Simulation summary

| crystal | system | functional | remark | stable charge with the Fermi level at the VBM of Si [e] | stable charge with the Fermi level at the CBM of Si [e] |
|---|---|---|---|---|---|
| a regular Si-Si bond with added H near the interface of SiO2 on Si(001) (model 2) | 1.9 Å into the Si from interface 1 | DFT-r2SCAN | one site in one model; shallow levels aren't counted; the passivant doesn't stay bonded at the defect; the defect moves or rebonds away from this site; includes a wider rearrangement of the stack | 1 | -1 |
| interstitial H near the Si3N4/Si(001) interface | 0.5 Å into the Si from interface 1, bonded to 1 N at charge +1, bonded to 1 Si at charge -1 | HISS | one site in one model; shallow levels aren't counted; its depth differs with its charge | 1 | -1 |
| O vacancy near an interface of the HfO2/SiO2/Si(001) stack | 0.1 Å into the amorphous HfO2 from interface 2, the first interface of SiO2 with HfO2, at a site bonded to 2 Hf + 1 Si | TASK | one site in one model; shallow levels aren't counted; a nearby site is lower; a lower state of another sort isn't counted; the defect moves or rebonds away from this site; includes a wider rearrangement of the stack; a lower structure may be missing | 2 | 0.00 |
| Si DB with N_2O backbonding near the Si4O5N2/Si(001) interface | in the amorphous Si4O5N2, 1.9 Å away from interface 1 | DFT-r2SCAN | one site in one model; shallow levels aren't counted | 1 | 0.00 |